We ran r2SCAN+D4 on B10C10Li14Pt5 (space group P3m1, trigonal) and found that its density is 6.17 g cm⁻³, its signed distance to the hull of all other phases (positive above) is 32 meV atom⁻¹ and its density of states at the Fermi level is 0.12 per eV per atom. We ran hybrid DFT (HSE06) on Cs8K4SiTe3F10 (space group I4/mmm) and found that its volume is 29.4 Å³/atom. When O9Sr8 (space group R-3m, rhombohedral) is calculated with DFT (r2SCAN), the density is 4.84 g cm⁻³, the signed distance to the hull of all other phases (positive above) is 71 meV atom⁻¹ and the cohesive energy is 5.10 eV/atom. When BiKS2 (space group R-3m, rhombohedral) is calculated with rev-vdW-DF2, the density is 4.81 g cm⁻³ and the signed distance to the hull of all other phases (positive above) is -80 meV atom⁻¹.